Computed values

- Mo (space group Im-3m), hafnium diffusion via vacancies, occupying the Mo lattice site, associated with a missing Mo atom: r²SCAN (remark: this method missed its lab check on differences between solutes) diffusion activation energy at the equilibrium vacancy concentration 4.44 eV, diffusion activation energy at constant vacancy concentration 1.33 eV
- Nb2N (space group P-31m), Co migration by the vacancy mechanism, on Nb's site, paired with a vacancy of Nb, rich limits set by the pure elements or spontaneous vacancies, ignoring other compounds: r²SCAN (remark: this method missed its lab check; a lower path may be missing; diffusion in real samples may be far faster) activation energy of diffusion with equilibrium vacancies, Nb-rich 5.38 eV, activation energy of diffusion with equilibrium vacancies, N-rich 3.81 eV
- TaN (space group P-6m2), ruthenium diffusion via vacancies, substitutional on the N site, paired with a N vacancy, chemical potentials limited by the elemental phases or spontaneous vacancy formation, competing compounds neglected: RPBE on r2SCAN geometries (remark: the same calculation in r2SCAN missed its lab check; may not be converged with the cell's size; diffusion in real samples may be far faster) activation energy of diffusion with equilibrium vacancies, Ta-rich 3.76 eV, activation energy of diffusion with equilibrium vacancies, N-rich 5.65 eV
- V₂AlC (space group P6₃/mmc), silicon diffusion via vacancies, occupying the Al lattice site, associated with a missing Al atom: RPBE on r2SCAN geometries (remark: the same calculation in r2SCAN missed its lab check; diffusion in real samples may be far faster) activation energy of diffusion with equilibrium vacancies, referenced to bulk Al 3.28 eV